Simulation summary

LiPdH3 (space group Pm-3m), (100) surface; r2SCAN; surface energy σ 0.7 J/m^2
L21 Cu2MnSn, (211) facet; r2SCAN; work function φ 4.3 eV
AgGa2Te3I (space group Cm), (10-1) facet; r2SCAN (remark: may be polar); surface energy σ 0.3 J/m^2
As16S17 (space group P1); diffusion Monte Carlo on cohesion (with LDA's fixed nodes, against r²SCAN); DMC correction to the cohesive energy -0.09 eV per atom
Ge2SeS (space group Pmc2_1); rev-vdW-DF2; net magnetization 0.0 μB per atom
D011 nickel trialuminide; r2SCAN; B0 126 GPa
CaCrF5 (space group C2/c), (11-2) surface; r²SCAN+U; ionization potential 6.7 eV
Sr2Pt3Si5 (space group Ibam); r2SCAN; atomic volume 18 A^3/atom
W2Mn3Si (space group P6_3/mmc), (10-10) facet; r2SCAN; work function φ 4.5 eV
Pd6Au5Ge (space group Immm), (001) facet; r2SCAN; work function φ 5.1 eV
GaAl2As3 (space group Cc); a photovoltaic cell's simulation (drift-diffusion, with HSE06's gap and AMSET on r²SCAN's bands); photovoltaic efficiency η under lamplight 7.39 %; FF (lamp illumination) 79 %; short-circuit current per unit incident power under lamp illumination 103 mA/W; open-circuit voltage under lamp illumination 0.91 V
CdAsP (space group I212121); r²SCAN+rVV10; B0 51 GPa
Na2Mg(SO4)2·4H2O (space group P21/c); HSE06; calculated E_gap 7.4 eV
AgSb2F12 (silver(II) hexafluoroantimonate) (space group P-1); r²SCAN+rVV10 (remark: the magnetic order is undecided); net magnetization 0.1 μB per atom
Bi2Sb2S3 (space group R-3m), (0001) facet; r²SCAN+rVV10; surface energy σ 0.2 J/m^2
HgP (space group R-3m); HSE06; calculated E_gap 0.3 eV
CaLa2SnN (space group P4/mmm); the RPA on the bulk modulus (on r²SCAN's orbitals); RPA bulk modulus 73.1 GPa
Li3P11 (space group Cm); diffusion Monte Carlo on cohesion (with LDA's fixed nodes, against r²SCAN+rVV10); DMC correction to the cohesive energy -0.15 eV per atom
LuCo2 (space group Fd-3m); LDA; formation energy -0.3 eV per atom
Ca3Pd7B2 (space group R-3m); r2SCAN; B0 113 GPa
Sc2InAl (space group P4/mmm); r2SCAN; atomic volume 21 A^3/atom
ilmenite-type manganese metastannate, (0001) facet; r²SCAN+U; surface energy σ 0.8 J/m^2
CaSeO4 (calcium selenate) (space group I4_1/a); HSE06; calculated E_gap 5.8 eV
Y13Co2 (space group C2/m); r2SCAN; atomic volume 30 A^3/atom